First-principles data

When the elementary step RuOF2* + * → RuF2* + O* on Ru(0001) is calculated with RPBE//rev-vdW-DF2 (remark: further bonds break past the saddle), the ETS − EIS, with the adsorbed reactant as initial state is 0.36 eV and the ETS − E(gas-phase reactant) is -2.56 eV.
We ran optB88-vdW//rev-vdW-DF2 on the dissociation of adsorbed SiCH3 into adsorbed CH3 and Si on C-precovered Mo(110) (12.5 C atoms per nm²) (periodic surface cell of 1.12 square nanometres) (remark: the same calculation in rev-vdW-DF2 missed its lab check on clean surfaces' barriers; the surface itself rearranges; the layer rearranges into a lower form than its reference; the layer has a lower arrangement that the search missed; the barrier may be too high, as the path starts above the reactants' lowest state; counts from the reactant's rearranged layer; the top may be too high, as its layer is in a higher form than the reactant's; may include a further rebuilding of the surface; the barrier may be too low, as DFT didn't follow the whole path) and found that its ETS − EIS, with the adsorbed reactant as initial state is 1.79 eV.